Calculated properties

1. gas-phase reaction Te(OEt)2 → TeH(OEt) + MeCHO: transition-state theory on r2SCAN-D4//PBE0-D3(BJ) (remark: not checked against measurements) lg(k∞/s⁻¹) at T = 200 °C -5.1, lg(k∞/s⁻¹) at T = 300 °C -1.8, lg(k∞/s⁻¹) at T = 400 °C 0.5
2. Pca2_1 HfO₂ (110) slab in vacuum (8 cation layers), polar axis c, with 2 × (O replaced by 2 F) on each face per 36 Å² cell: one-shot HSE06 on r2SCAN+rVV10 orbitals and geometries (remark: not checked against measurements) surface energy σ (mean of both faces, relative to the crystal and free HF and H2O at 0 K) -0.51 J/m2, energy with respect to the bulk monoclinic (P21/c) phase and isolated HF and H₂O molecules at 0 K -72.1 meV per cation, total energy of the corresponding bulk phase relative to the bulk m-phase (P21/c) 71.9 meV per cation, E_sub per substitution of 2 F for one O on the pristine slab, using HF and producing H₂O (negative when energetically favoured) -2.480 eV, ionisation energy change ΔIE from the bare film (bulk band-edge reference, two-face average) 3.49 eV
3. Σ3(771)/(113)[11̄0] asymmetric tilt GB in diamond cubic Si: HSE (remark: not checked against measurements; may not be converged) ideal work of separation 2.90 J/m2
4. ScAl in Pm3̄m, cubic, aluminum self-interstitial (Alᵢ): RPBE + transition-state theory with r2SCAN vibrations (remark: the same calculation in r2SCAN missed its lab check on diffusion in compounds) log₁₀ of the defect's own diffusivity (cm²/s, not multiplied by defect concentration) at 300 °C -9.0